Compound, Space group, Case, Method, Remark, Result
rutile GeO2 (P42/mnm) with Ta/(Ta+Ge) = 4.17% (1.5×10²¹ cm⁻³), -, "periodically repeated neutral dopants, lattice constants fixed at the undoped r2SCAN values, no SOC", HSE06 on r2SCAN geometries, not checked against measurements, "mean energy of the lowest Ta d resonance in the minority spin channel of the conduction band relative to the VBM 6.23 eV; lower band edge of the lowest minority-channel Ta d resonance in the conduction band with respect to the VBM 6.07 eV; E_top(lowest minority-spin Ta d, CB) − E_VBM 6.37 eV; filling of the lowest minority-spin Ta d level in the conduction band 0.0 %; share on Ta of the lowest minority-spin Ta d level in the conduction band 46 %"
Si–Ge bond oxidation by aqueous H2O2/NH3 in the SiH2(OH)-GeH3 cluster model of SiGe, -, "nonconcerted oxidation, 3 additional explicit H₂O, 1 M preformed etchant complex", LC-ωPBE-D3(BJ)/SMD//B3LYP-D4, this method missed its lab check; the change with temperature is unreliable; ωB97M-V's barriers for Ge and SiGe are far above those from measured etch rates, log10 of the reaction rate per bond in 1/s from the Eyring equation at 80 °C with the preassociated etchant complex at 1 M 1.6
diamond cubic Si, Fd-3m, "Bi on Si's site next to Pt on Si's site, net spin 0 μB at charge +1 and 1 μB at charge 0", HSE, the spin is unsure, "offset ΔQ of the potential energy curve minima for charge states +1 and 0 8.28 amu^½ Å; max. atomic displacement, +1/0 0.39 angstrom"
bare Ir(111), -, "C atom (in CH2O; bonded to 2 H and O, and to Ir of the surface) of the adsorbed product of the step OMe* → H2C=O* + H* (earlier: OMe is adsorbed alone), coverage 0.98 per nm²", r2SCAN ΔSCF on r2SCAN+rVV10 geometries, the product may have lower forms, "E_B(C 1s) (E_F = 0, calibrated to one experimental line) 284.32 eV"
amorphous In-Ga-Zn oxide (In:Ga:Zn = 1:2:1), -, "O atom (bonded to 1 In and 2 Ga; 2.96 Å from the defect) at an O vacancy holding one H (charge +1; as H on metal; the missing O was bonded to 1 In and 2 Ga; nearest metals Ga at 1.7 Å, In at 2.7 Å, Ga at 2.9 Å, Ga at 3.0 Å and Zn at 3.1 Å)", r²SCAN, such values missed their lab check; a learned potential made the glass, C_Q(¹⁷O) 5.75 MHz; quadrupole asymmetry parameter η 0.41
Ti–O bond cleavage in Ti(OH)F2-OTi(OH)3 (a cluster model of TiO2) by F⁻ in aqueous solution, -, "microsolvated by 3 extra waters, 1 mol/L etchant, metal binds the entering ligand first", ωB97M-V/C-PCM//B3LYP-D4, "this method missed its lab check; includes the metal's uptake of water; the metal may hold too few waters; forms with a further bridge, which can be much lower, were left out", "ΔG of the reactant complex vs. separated reactants (25 °C) -44.8 kJ/mol; first transition-state free energy with respect to infinitely separated reactants (titanium–fluorine bond formation and hydrogen transfer, 25 °C) -17.6 kJ/mol; Gibbs free energy of the first intermediate (bond intact, new non-water ligand on the metal) relative to the separated reactants at 25 °C -67.3 kJ/mol; ΔG(separated reactants → TS2) at 25 °C (H transfer) -14.2 kJ/mol; Gibbs energy of the 2nd intermediate with respect to the infinitely separated reactants at 25 °C (bond retained, new group other than water coordinated to the metal) -57.9 kJ/mol; ΔG_PC relative to isolated reactants (T = 25 °C) -41.5 kJ/mol"
beta-N4Si3, -, "C_Si–Al_Si pair, lowest-energy configuration for each charge state", DD-r2SCAN, the supercell may bias an open shell's anisotropy; not checked against measurements, "P_min (q = 0), lowest principal value of the elastic dipole tensor P_ij (P > 0 for expansion) -12.0 eV; intermediate eigenvalue of the elastic dipole tensor in charge state 0 (positive for lattice expansion) -2.9 eV; maximum eigenvalue of the elastic dipole tensor P_ij for q = 0 (positive = expansive) 12.9 eV"
amorphous In-Ga-Zn-O (In:Ga:Zn = 3:2:1), -, "In atom (with a share of the trapped electrons; neighbours O at 2.14, 2.26, 2.27 and 2.34 Å; nearest metal In at 3.00 Å; 4.72 Å from the defect) at interstitial H (charge -1; as a hydroxyl; nearest metals In at 2.4 Å, Zn at 2.4 Å, In at 2.5 Å, Ga at 2.6 Å and In at 3.1 Å)", r²SCAN, "a learned potential made the glass; metals trap two of the electrons, and in HSE06 such forms are almost never as stable as charge +1", change in s-orbital occupation in the atomic sphere relative to the same atom in the defect-free structure 0.15
a-GaZnO (Ga:Zn = 2:1), -, "O atom (bonded to 2 Ga and 1 Zn; 2.67 Å from the defect) at an O vacancy (charge +2; the missing O was bonded to 3 Ga; nearest metals Ga at 2.5 Å, Ga at 3.3 Å, Zn at 3.3 Å, Zn at 3.4 Å and Ga at 3.5 Å)", HSE06 on r2SCAN geometries, such values missed their lab check; a learned potential made the glass; includes a lasting rearrangement of the glass, C_Q(¹⁷O) 5.92 MHz
ordered Hf0.5Zr0.5O2, Pc, "H_i–Y_Zr pair, polar orthorhombic phase, Hf and Zr in alternate (001) planes, charge +1, spin 1/2, about C1 symmetry, nucleus: Y with 8 O at 2.14 to 3.02 Å and 1 H at 2.74 Å, part of the defect, 2.4 Å from the atom with the most spin", HSE, "a lower, rearranged state exists; the isotropic part lacks core polarization", yttrium-89 principal hyperfine coupling closest to zero -0.06 MHz; intermediate-magnitude principal component of A(⁸⁹Y) 1.59 MHz; largest-magnitude principal value of the ⁸⁹Y hyperfine tensor 1.65 MHz
"OH/H-terminated Ge(100)-(2×1) (one of each per dimer, all OH on the same side of the dimer row)", -, "C atom (in C2H5Zn; bonded to 2 H, C and Zn) of reacted ZnEt2 (split into C2H6OZn (with OH from the slab, on O) and C2H5 (on Ge)), 0.78 nm⁻² coverage", HSE06 ΔSCF on r2SCAN+rVV10 geometries, not checked against measurements; other products may be lower, "ΔBE(C 1s) relative to C bonded to 2 H, C and Zn in gaseous ZnEt2 -1.11 eV"
wurtzite AlN, P63mc, "Ca on Al's site next to Zn on Al's site, charge 0, spin 1, about C1 symmetry, nucleus: N with 2 Al at 1.86 Å, 1 Zn at 2.04 Å and 1 Ca at 2.20 Å, 3.8 Å from the atom with the most spin", HSE, -, site-projected net spin of p character (PAW sphere) 0.475 electrons
individual Sn atom on the (100) surface of Ag, -, -, transition-state theory on r2SCAN+rVV10, "this method missed its lab check on barriers; the prefactor is assumed, and may be tenfold off", rate constant k_ex(25 °C) per path for exchange with a surface atom 320 s⁻¹; rate constant k_ex(100 °C) per path for exchange with a surface atom 31000 s⁻¹; rate constant k_ex(250 °C) per path for exchange with a surface atom 5.6e+06 s⁻¹; rate constant k_ex(400 °C) per path for exchange with a surface atom 9.9e+07 s⁻¹
the gas-phase dissociative electron attachment e⁻ + GeCl2(NMe2) → GeCl2⁻ + NMe2, -, -, CCSD(T)//ωB97X-D3(BJ), not checked against measurements, 0 K thermochemical threshold energy -0.14 eV
N_O near the a-Al2O3/a-InGaZnO4 interface, -, 6.6 Å from interface 2 on the amorphous InGaZnO4 side, TASK, one site in one model; shallow levels aren't counted; includes a wider rearrangement of the stack; a more oxidized form may be more stable, stable charge state at the a-InGaZnO4 VBM 5 e; most stable charge state when E_F lies at the CBM of a-InGaZnO4 -1 e
the gas-phase ligand exchange NbBr5 + BCl3 → NbBr4Cl + BBrCl2, -, -, PBE0-D3(BJ)//ωB97X-D3(BJ), not checked against measurements, 298 K reaction enthalpy 12.5 kJ/mol
amorphous HfO2 sandwiched between Ti3AlC(001) electrodes, -, C atom (bonded to 6 Ti at 2.07 to 2.12 Å; 2.9 Å from the defect's centre; 2.0 Å into the electrode from the electrode's outer plane) at interstitial H (4.0 Å into the electrode from the electrode's outer plane) in a stack, PBEsol ΔSCF on r2SCAN geometries, atoms' shifts narrowly missed their lab check; one small model of the interface; the stack's own moments are left out, C 1s core-level shift (CLS) referenced to the same atom in the defect-free cell 0.03 eV; ΔE_B^initial(C 1s) vs. the same atom without the defect 0.03 eV; final-state relaxation contribution to the C 1s BE shift vs. the same atom with no defect 0.00 eV
molybdenite (MoS2), P63/mmc, "H_i–Cl_S pair, 2H polytype, at the measured lattice, charge -1, Cs symmetry, local vibrational mode: the 2nd highest of 4", r²SCAN, -, "harmonic wavenumber ν̃ 1201 1/cm; harmonic vibrational frequency (72-site supercell, single k-point) 1217 1/cm; wavenumber ν̃ in the harmonic approximation for ²H on the defect's H site 855 1/cm"
Ti_Ga-H complex near the a-HfO2/a-InGaZnO4 interface, -, 2.9 Å from interface 1 on the amorphous InGaZnO4 side, r²SCAN, one site in one model; not checked against measurements, "binding energy of H relative to a free H atom (positive if bound), Fermi level at the VBM of amorphous InGaZnO4 4.30 eV; energy released on binding a free H atom, with the Fermi level at mid-gap of amorphous InGaZnO4 3.54 eV; energy released on binding a free H atom, with the Fermi level at the conduction-band minimum of amorphous InGaZnO4 2.79 eV"
zinc-blende InP, -, "P_In–Cd_In pair, charge -1, C1 symmetry, local vibrational mode: the highest of 10", PBEsol at r2SCAN's lattice, -, "harmonic vibrational frequency (64-site supercell, single k-point) 401 1/cm"
cubic diamond (C), -, "V_C–Ge_C pair, charge 0, spin 1, about D3d symmetry, nucleus: Ge with 6 C at 2.02 to 2.03 Å, part of the defect, 2.02 Å from the atom with the most spin", PBEsol on HSE06 geometries, -, ⁷³Ge quadrupolar coupling constant -15.3 MHz; atomic spin population (Voronoi partitioning) 0.030 electrons
ZrSiO4, I41/amd, "F on O's site next to La on Zr's site, charge +1, spin 1/2, about C1 symmetry, nucleus: Zr with 8 O at 2.05 to 2.31 Å, 2.11 Å from the atom with the most spin", HSE, the defect's images may have set the spin's place; the isotropic part lacks core polarization, "b(⁹¹Zr) (axial hf coupling, A∥ = a + 2b) 0.47 MHz"
bare Al(111) slab, -, "C atom (bonded to 3 H and N; one of 6 alike) of intact adsorbed ZrCp(NMe2)3, 0.91 nm⁻² coverage", r2SCAN ΔSCF on r2SCAN+rVV10 geometries, "its lab check passed, but had no case like this; partly dissociated, with a bond stretched by over 18%; the hole is probably overscreened in this small cell", "E_B(C 1s) (E_F = 0, calibrated to one experimental line) 285.75 eV"
amorphous In-Ga-Zn-O (In:Ga:Zn = 5:1:3), -, "O atom (neighbours Zn at 2.02 Å (which has 4 O), In at 2.04 Å (4 O), Zn at 2.13 Å (4 O), In at 2.23 Å (6 O); 2.51 Å from the defect) at an O vacancy (charge +2; the missing O was bonded to 2 In and 2 Zn; nearest metals In at 2.1 Å, Zn at 2.2 Å, In at 2.6 Å, Zn at 2.8 Å and In at 3.4 Å), broadened by 1 eV, energy scale aligned to the experimental peak of ZnO", LAK with a full core hole on r2SCAN geometries, such values missed their lab check; a learned potential made the glass, O K-edge XANES onset energy at σ = 0.25 Mb 531.03 eV; O K-edge absorption centroid position in the 528–548 eV window 538.03 eV; O K-edge NEXAFS peak position (1st of 4) 533.0 eV; O K-edge XAS peak position (peak 2 of 4) 535.6 eV; energy of the 3rd of 4 absorption maxima at the oxygen K edge 538.6 eV; energy position of peak 4 of 4 in the O K-edge X-ray absorption near-edge structure 540.8 eV
HfO2/SiO2/Si(001), -, O atom (bonded to 3 Hf at 2.03 to 2.17 Å; 5.2 Å from the defect's centre; 1.1 Å into the amorphous HfO2 from the SiO2/HfO2 interface nearest the channel's upper face) at an O vacancy (charge 0; 0.1 Å into the amorphous SiO2 from the SiO2/HfO2 interface nearest the channel's upper face) in a stack, PBEsol ΔSCF on HSE06 geometries, atoms' shifts narrowly missed their lab check; one small model of the interface; a final state kept from drawing electrons into an empty level; includes this model's interface dipole, O 1s core-electron binding energy (CEBE) minus its mean inside the amorphous SiO2 on the channel's top face without the defect -1.49 eV; initial-state part of the O 1s shift relative to the mean line inside the amorphous SiO2 on the channel's upper face without the defect -0.29 eV; final-state part of the O 1s CLS referenced to the defect-free amorphous SiO2 mean line on the channel's upper face -1.20 eV
m-O2Zr, -, "Y_Zr–Sc_Zr pair, charge -1, spin 1/2, about C1 symmetry, nucleus: Zr with 7 O at 2.06 to 2.19 Å, 2.18 Å from the atom with the most spin", HSE, this charge is never the stable one; the isotropic part is numerically unsure by about 3 MHz; the isotropic part lacks core polarization, ⁹¹Zr hyperfine interaction tensor eigenvalue closest to zero 9.74 MHz; ⁹¹Zr hyperfine interaction tensor eigenvalue of second-largest magnitude 10.6 MHz; ⁹¹Zr principal hyperfine coupling constant of largest magnitude 12.1 MHz
3C-CSi, -, "Cu_Si, 3C polytype, charge +1, spin 1, about C3v symmetry, nucleus: Si with 4 C at 1.87 to 1.90 Å, 3.13 Å from the atom with the most spin, mean of 3 alike", DD-PBE0 on HSE06 geometries, -, atomic spin population (Voronoi partitioning) 0.004 electrons
SiTi, Pnma, "isolated 2.93 nm thick (100) slab, 36 atomic layers thick, terminated on each side by Ti 0.86 Å above the next Si plane before relaxation, current in the [001] direction at 300 K", PBEsol on rescaled r2SCAN geometries, not checked against measurements, ballistic conductance per unit width at E − E_F = -0.2 eV 9.87 G₀/nm; ballistic conductance per unit width at E − E_F = -0.1 eV 7.25 G₀/nm; ballistic conductance per unit width at E − E_F = +0.1 eV 10.6 G₀/nm; ballistic conductance per unit width at E − E_F = +0.2 eV 12.0 G₀/nm
OsAl, Pm-3m, "Sc migration by the vacancy mechanism, starting from Sc on Os's site and a vacancy of Os, whose lowest pair has Sc moved to Al's site", optB86b-vdW on r2SCAN geometries, not checked against measurements; an upper bound; activation energies built on it missed their lab check, "migration barrier in all three dimensions 2.78 eV; maximum saddle-point energy of the dopant-moving jumps, with the lowest dopant–vacancy pair as zero 1.64 eV"
amorphous Ga-Zn oxide (Ga:Zn = 5:1), -, "O atom (bonded to 3 Ga; 3.30 Å from the defect) at an O vacancy (charge 0; the missing O was bonded to 3 Ga and 1 Zn; nearest metals Ga at 1.4 Å, Ga at 1.8 Å, Zn at 2.6 Å, Ga at 2.8 Å and Ga at 3.5 Å)", HSE06 on r2SCAN geometries, such values missed their lab check; a learned potential made the glass; includes a lasting rearrangement of the glass, C_Q(¹⁷O) 7.11 MHz
the aqueous cleavage of the Si-N bond of Si(NH2)(OH)2-NHSiH3 (a cluster model of silicon nitride) by HF2⁻ with NH4⁺, -, "3 further explicit waters, etchant at 1 mol/L, its parts already together, associative path", ωB97M-V/SMD//B3LYP-D4, this method missed its lab check, "electronic energy of the third intermediate (an adduct) with respect to the isolated reactants -80.5 kJ/mol; E_el(TS4, Si–N cleavage) − E_el(separated reactants) -70.3 kJ/mol; relative electronic energy of the product complex (separated reactants set to zero) -139.2 kJ/mol"
"SiO2 on strained Si0.75Ge0.25(110), lattice-matched in-plane to Si", -, "Si dangling bond (backed by three Si, a centre of the Pb family) near the interface, 0.7 Å into the Si0.75Ge0.25 from interface 2, total charge 0, reaction: Si-H + H′2 → Si-H′ + HH′", r²SCAN, one path at one site in one model; only H's modes are counted; the same calculation in HSE06 missed its lab check, "change in forward barrier height due to zero-point energy, for hydrogen -0.054 eV; ZPE correction to the forward barrier (D) -0.038 eV; ΔE_ZPE,rev (H) -0.057 eV; ΔZPE of the reverse barrier with deuterium -0.040 eV; zero-point energy correction to the reaction energy, with hydrogen 0.003 eV; reaction ZPE change, products minus reactants, with D 0.002 eV"